First-principles data

With LAK ΔSCF on r2SCAN geometries, we obtain for a random atom in amorphous InGaZnO₄ cooled from the melt at 3 K/ps (undefected) (remark: not checked against measurements; a learned potential made the glass) an O 1s XPS binding energy shift from the oxygen average of the defect-free film, mean of the 3 sites coordinated to 1 Ga and 3 Zn of 0.12 eV, an O 1s XPS binding energy shift from the oxygen average of the defect-free film, mean of the 5 sites coordinated to 2 In and 1 Ga of -0.29 eV, an O 1s BE shift vs. the defect-free film's O mean (average of the 4 sites with 2 In, 1 Ga, and 1 Zn nearest neighbors) of -0.14 eV, an O 1s XPS binding energy shift from the oxygen average of the defect-free film, mean of the 3 sites coordinated to 3 In and 1 Ga of 0.12 eV, an O 1s XPS binding energy shift from the oxygen average of the defect-free film, mean of the 6 sites coordinated to 1 In and 2 Ga of 0.21 eV and an O 1s BE shift vs. the defect-free film's O mean (average of the 6 sites with 1 In, 1 Ga, and 1 Zn nearest neighbors) of -0.14 eV.
With HSE06 ΔSCF on r2SCAN+rVV10 geometries, we obtain for an O atom (in C2H4O; bonded to C, and to Si of the surface) of reacted MeCHO (turned into C3H7O (with CH3 from the slab, on Si)) on amorphous SiO2 with 4.1 Si-CH3 per nm² (coverage 0.69 per nm²) (remark: not checked against measurements; one small patch, and a learned potential made the glass; other products may be lower) a core-level O 1s binding-energy shift (relative to O bonded to C in gaseous MeCHO) of -1.69 eV.
Calculations on an O atom (in C5H2F6O2; bonded to C, and to Si of the surface; accepting an H bond from O) of reacted hexafluoroacetylacetone (enol) (inserted into a surface Si-Si bond) on Si(100)-(2×1) with every dimer capped by one OH and one H, the OH groups aligned on one side of the row (adsorbed at a surface density of 0.85 × 10¹⁴ per cm²) with r2SCAN ΔSCF on r2SCAN+rVV10 geometries (remark: not checked against measurements; other products may be lower) yield a core-level O 1s binding-energy shift (relative to O bonded to C in gaseous Hhfac) of -2.12 eV, an initial-state part of the O 1s shift (relative to O bonded to C in gaseous Hhfac) of -0.41 eV and a final-state (screening) part of the O 1s shift (relative to O bonded to C in gaseous Hhfac) of -1.71 eV.
With HSE06 ΔSCF on r2SCAN geometries, we obtain for interstitial H next to interstitial O in hexagonal La2O3 (P-3m1) (charge -1, on the O site with 6 La at 2.73 Å, atom: O with 1 H at 1.19 Å, 3 La at 2.28 to 2.36 Å and 2 O at 2.33 to 2.55 Å, part of the defect) (remark: such values missed their lab check) an O 1s binding energy minus its site-averaged value in the defect-free lattice of 0.10 eV.
With PBEsol ΔSCF on HSE06 geometries, we obtain for an O atom (bonded to 2 Si at 1.60 to 1.65 Å with an angle of 151°; 3.9 Å from the defect's centre; 0.9 Å into the amorphous SiO2 from the interface) at a Si dangling bond (backed by three Si, a centre of the Pb family) (charge 0; spin moment 1 μB; 0.8 Å into the Si from the interface) in a stack of SiO₂ layer on the (111) surface of silicon (remark: atoms' shifts narrowly missed their lab check; one small model of the interface; the mean of any spin-split line) an O 1s binding energy shift relative to the average inside the defect-free amorphous SiO₂ of -0.93 eV.
Calculations on an O atom (bonded to C and Si; accepting an H bond from O) of intact adsorbed (3-aminopropyl)triethoxysilane on OH-terminated m-HfO₂(-111) (terminal OH: 2.3 nm⁻², bridging OH: 2.3 nm⁻²) (adsorbed at a surface density of 0.76 × 10¹⁴ per cm²) with r2SCAN ΔSCF on r2SCAN+rVV10 geometries (remark: not checked against measurements; partly dissociated, with a bond stretched by over 18%; a bond of the surface opens) yield a core-level O 1s binding-energy shift (relative to O bonded to C and Si in gaseous APTES) of -0.36 eV, an initial-state part of the O 1s shift (relative to O bonded to C and Si in gaseous APTES) of 0.79 eV and a final-state (screening) part of the O 1s shift (relative to O bonded to C and Si in gaseous APTES) of -1.15 eV.
With PBEsol ΔSCF on r2SCAN geometries, we obtain for an O atom (bonded to 3 Hf at 2.08 to 2.27 Å; 2.3 Å from the defect's centre; 4.7 Å into the monoclinic HfO2(010) from the electrode's outer plane) at an O vacancy (4.3 Å into the monoclinic HfO2(010) from the electrode's outer plane) in a stack of TiN(001)/m-HfO₂(010)/TiN(001) (+3.7 O/nm²) (remark: atoms' shifts narrowly missed their lab check; one small model of the interface; includes a wider rearrangement of the stack) an O 1s chemical shift relative to the same atom in the absence of the defect of -0.04 eV, an O 1s ΔBE, initial-state part (with defect minus without, same atom) of 0.12 eV and an O 1s chemical shift due to final-state effects, relative to the same atom in the defect-free system of -0.16 eV.